First-principles data

1. tetragonal NiPd3 (P4/mmm): DFT (r2SCAN) net moment 0.48 μB per atom
2. monoclinic PmPaSe4 (C2/m): r2SCAN+rVV10 volume 31.1 Å³ per atom
3. orthorhombic NaAgCdF4 (Imma): DFT (r2SCAN) calculated least direct gap 2.11 eV
4. Sr3In3Ga2 (Cmcm): DFT (r2SCAN) calculated band gap 0.00 eV
5. monoclinic Sr3PtIn (C2/m): DFT (r2SCAN) nearest neighbours (Sr–Pt) 2.98 Å, nearest neighbours (In–In) 3.25 Å
6. Ba2MgAu4Ga3 (P-4m2): DFT (r2SCAN) electrons per atom (filled shells, Ba 5p) 6.0, band centre from the Fermi level (filled shells, Ba 5p) -13.66 eV, electrons per atom (filled shells, Au 5d) 9.7, band centre from the Fermi level (filled shells, Au 5d) -4.88 eV, electrons per atom (filled shells, Ga 4s) 1.6, band centre from the Fermi level (filled shells, Ga 4s) -6.11 eV
7. monoclinic Y3RuI3 (P21/m): r2SCAN+rVV10 mean Bader basin volume (Y) 17.5 Å³, mean Bader basin volume (Ru) 32.8 Å³, mean Bader basin volume (I) 45.1 Å³
8. K2USi6O15 (C2/c): r2SCAN+U energy of formation -3.11 eV per atom
9. KYF4 (P31): hybrid DFT (HSE06) calculated least direct gap 9.19 eV, calculated band gap with spin-orbit coupling 9.15 eV
10. tetragonal HfTiMnFe (P4mm): DFT (r2SCAN) unscreened plasma energy of free electrons 5.41 eV, least unscreened plasma energy over polarisations 5.13 eV, lowest plasmon 17.62 eV, sunlight absorbed by an opaque piece 44 %, daylight through a 10 nm film 30 %, width of hyperbolic range 0.00 eV
11. WNi6Al (P4/mmm): DFT (r2SCAN) energy of formation -0.23 eV per atom
12. tetragonal BaCo2AsP (I4mm): DFT (r2SCAN) mean Bader charge (Ba) 1.30 e, mean Bader charge (Co) 0.13 e, mean Bader charge (As) -0.73 e, mean Bader charge (P) -0.82 e